First-principles data

crystal	symmetry	functional	remark	ΔE_mix vs. Pmm2 PbCd3Se2Te2 and Pmm2 PbCd3Se2S2 [meV/atom]
Pb2Cd6Se4TeS3	Fmm2, No. 42	DFT-r2SCAN	doubtful: the cell and its end members may not have kept one structure	2.049
Pb2Cd6Se4Te3S	Fmm2, No. 42	DFT-r2SCAN	doubtful: the cell and its end members may not have kept one structure	-3.602